Calculated properties

We ran DD-PBE0 on HSE06 geometries on Zn incorporated on the In sublattice (Zn_In) in cubic In2O3 (charge +1, spin 1, on the In site with 6 O at a mean 2.19 Å, about C2 symmetry, nucleus: In with 6 O at 2.15 to 2.26 Å, 2.26 Å from the atom with the most spin, mean of 2 alike) (remark: a lower, rearranged state exists; the isotropic part lacks core polarization) and found that its Fermi contact hyperfine parameter a of ¹¹⁵In is -33.4 MHz and its ¹¹⁵In dipolar hyperfine coupling T (A∥ = A_iso + 2T) is -1.00 MHz.